Formula & Space group & Functional & Calculated band gap [eV] \\
\hline
CdAlAsSe & #160 & TASK & 2.56 \\
Bi2Sn4Se7 & #12 & r2SCAN+rVV10 & 0.00 \\
Hf2(CN2)N2 & P-3m1 & G0W0 with spin-orbit coupling & 3.73 \\
Ga4GeSb2Te & #82 & DD-RSH-CAM with spin-orbit coupling & 0.79 \\